Calculated properties

We ran r²SCAN+rVV10 on FrAuPo (space group Pmma) and found that its nearest neighbours (Au–Po) is 2.71 Å and its nearest neighbours (Fr–Au) is 3.75 Å. We ran r²SCAN+rVV10 on Tl₂AgPSe₄ (space group I4̄) and found that its nearest neighbours (P–Se) is 2.23 Å, its nearest neighbours (Ag–Se) is 2.63 Å and its nearest neighbours (Tl–Se) is 3.19 Å. We ran r2SCAN on Mg3PN (space group P21/m) and found that its nearest neighbours (Mg–N) is 2.01 Å and its nearest neighbours (Mg–P) is 2.57 Å. We ran r2SCAN on PrFe2Ge2 (space group I4/mmm) and found that its nearest neighbours (Fe–Ge) is 2.48 Å and its nearest neighbours (Pr–Ge) is 3.14 Å. We ran r2SCAN on Ba₆PtAgAu₂ intermetallic (space group R3) and found that its nearest neighbours (Ba–Pt) is 3.15 Å, its nearest neighbours (Ba–Au) is 3.30 Å and its nearest neighbours (Ba–Ag) is 3.40 Å. When CaPtZn intermetallic (space group P6₃/mmc) is calculated with r2SCAN, the nearest neighbours (Pt–Zn) is 2.50 Å and the nearest neighbours (Ca–Pt) is 3.15 Å. When HfMn₄In intermetallic (space group F4̄3m) is calculated with r2SCAN, the nearest neighbours (Mn–Mn) is 2.56 Å, the nearest neighbours (Hf–Mn) is 3.02 Å and the nearest neighbours (Mn–In) is 3.02 Å. When SrZrPd₂Sb₂ (strontium zirconium palladium antimonide) (space group P3̄m1) is calculated with r2SCAN, the nearest neighbours (Pd–Sb) is 2.71 Å, the nearest neighbours (Zr–Pd) is 2.88 Å and the nearest neighbours (Sr–Sb) is 3.38 Å. We ran r²SCAN+rVV10 on LiAg₂YBr₆ (lithium silver yttrium bromide) (space group R3̄) and found that its nearest neighbours (Li–Br) is 2.73 Å, its nearest neighbours (Ag–Br) is 2.79 Å and its nearest neighbours (Y–Br) is 2.80 Å. When Ba2EuCmO6 (space group Fm-3m) is calculated with r2SCAN, the nearest neighbours (Cm–O) is 2.15 Å, the nearest neighbours (Eu–O) is 2.23 Å and the nearest neighbours (Ba–O) is 3.10 Å. When LaCu₃Ti₄O₁₂ (lanthanum copper titanium oxide) (space group Im3̄) is calculated with r²SCAN+U, the nearest neighbours (Ti–O) is 1.97 Å, the nearest neighbours (Cu–O) is 2.01 Å and the nearest neighbours (La–O) is 2.61 Å. We ran r²SCAN+rVV10 on Ga₂SbTe₄Cl₇ (space group P2₁/c) and found that its nearest neighbours (Ga–Cl) is 2.15 Å, its nearest neighbours (Te–Te) is 2.70 Å and its nearest neighbours (Sb–Te) is 2.84 Å.